Q: What does r2SCAN give for a (10-10)-oriented Ca3NiAl3Si2 surface (space group P-62m) (5.9 Å film)?
A: The DOS within ~0.2 eV of E_F is 1.024 states/eV per atom.

Task: estimate the r2SCAN+rVV10 result for a neutral Zn vacancy (V_Zn) in Ba2ZnO2Cl2 (space group C2/m) (28-atom cell).
Answer: net magnetic moment of the simulation cell (spin only) 2 μ_B and largest local spin magnetic moment μ_spin 0.910 μ_B

Q: What does HSE06 give for the (110) surface of Bi2Ge2O7 (space group C2/m) (5.7 Å film)?
A: The computed E_gap is 3.94 eV.

Q: What does HISS give for a neutral Ti vacancy (V_Ti) (site 2 of 2) in Ti4Nb3N7 (space group C2/m) (42-atom cell)?
A: The DOS within ~0.4 eV of E_F is 0.243 states/eV per atom.